compound	system	functional	remark	q$_{IAO}$(O) in the ground state [e]
all-amorphous HfO$_{2}$-on-Al$_{2}$O$_{3}$ stack	O atom (bonded to 3 Al at 1.77 to 1.83 Å; 2.3 Å from the defect's centre; 3.7 Å into the amorphous Al2O3 from the interface) at an O vacancy (charge 0; 3.1 Å into the amorphous Al2O3 from the interface) in a stack	HSE06	one small model of the interface	-0.91
Al$_{2}$O$_{3}$ on InP(001) (In-term.)	O atom (bonded to 1 P at 1.54 Å and 1 Al at 1.79 Å with an angle of 119°; bonded to the added P; 0.7 Å into the amorphous Al2O3 from the interface) at P on In's site (charge +2; 0.4 Å into the InP from the interface) in a stack	HSE06	one small model of the interface; includes a wider rearrangement of the stack; atoms move off their sites	-0.87
GaN capped with SiO$_{2}$ on its polar surfaces	O atom (bonded to 1 Si at 1.59 Å and 1 Ga at 1.80 Å with an angle of 126°; 4.1 Å from the defect's centre; 0.9 Å into the amorphous SiO2 from the interface at the Ga face (0001) of GaN) at an N vacancy with added O (charge 0; spin moment 1 μB; 1.4 Å into the GaN from the interface at the Ga face (0001) of GaN) in a stack	HSE06	one small model of the interface	-0.86
all-amorphous HfO$_{2}$-on-In$_{2}$O$_{3}$ stack	O atom (bonded to 3 In at 2.06 to 2.28 Å; 3.4 Å from the defect's centre; 5.4 Å into the amorphous In2O3 from the interface) at Al on In's site with added H (charge +1; 3.5 Å into the amorphous In2O3 from the interface) in a stack	HSE06	one small model of the interface; includes a wider rearrangement of the stack	-0.83
all-amorphous HfO$_{2}$-on-SiO$_{2}$ stack	O atom (bonded to 3 Hf at 2.03 to 2.11 Å; 2.5 Å from the defect's centre; 3.4 Å into the amorphous HfO2 from the interface) at interstitial O (charge -2; 2.8 Å into the amorphous HfO2 from the interface) in a stack	HSE06	one small model of the interface; includes a wider rearrangement of the stack; atoms move off their sites	-0.73
amorphous Al2O3 on amorphous InGaZn4O7	O atom (bonded to 1 Ga at 1.84 Å, 2 Zn at 1.95 to 2.05 Å and 1 In at 2.21 Å; 3.0 Å from the defect's centre; 4.1 Å into the amorphous InGaZn4O7 from the interface) at C on O's site with added H (charge 0; spin moment 1 μB; 1.4 Å into the amorphous InGaZn4O7 from the interface) in a stack	HSE06	one small model of the interface; includes a wider rearrangement of the stack; atoms move off their sites	-1.05
all-amorphous HfO$_{2}$-on-InGaZn$_{4}$O$_{7}$ stack	O atom (bonded to 1 H at 1.02 Å, 1 Ga at 1.84 Å and 1 Hf at 2.15 Å; bonded to the added H; at the interface) at an O vacancy with added 2 H (charge +4; 1.8 Å into the amorphous HfO2 from the interface) in a stack	HSE06	one small model of the interface; includes a wider rearrangement of the stack; the passivant doesn't stay bonded at the defect	-0.80
Hf$_{0.5}$Zr$_{0.5}$O$_{2}$/SiO$_{2}$ gate stack on Si(001)	O atom (bonded to 2 Si at 1.64 to 1.67 Å with an angle of 141°; 3.4 Å from the defect's centre; 1.0 Å into the amorphous SiO2 from the Si/SiO2 interface at the channel's upper face) at a Si dangling bond (backed by three Si) (charge 0; spin moment 1 μB; 0.6 Å into the Si from the Si/SiO2 interface at the channel's upper face) in a stack	HSE06	one small model of the interface	-0.90